Task: estimate the r²SCAN+rVV10, calibrated result for SnOF2 [C2/c, #15].
Answer: isomer shift of ¹¹⁹Sn 0.14 mm/s

Q: What does r²SCAN+rVV10, calibrated give for Gd2SnSe2I4 [P-3m1, #164]?
A: The isomer shift of ¹¹⁹Sn is 4.06 mm/s.

Q: What does r²SCAN+rVV10, calibrated give for NaEuSnF6 [P3, #143]?
A: The isomer shift of ¹¹⁹Sn is 3.79 mm/s.